Calculated properties

1. Sr53Sn27 (F-43m), element: Sr, temperature: 1000, vacancies: 0: PET-OMat corrected by r²SCAN, by classical dynamics log10 tracer self-diffusion coefficient of strontium at 1000 K with no defects introduced (DFT-corrected force-field MD, value or upper bound) -6.59 cm²/s, activation energy of strontium self-diffusion in the defect-free crystal from molecular dynamics with a DFT-corrected interatomic potential 0.60 eV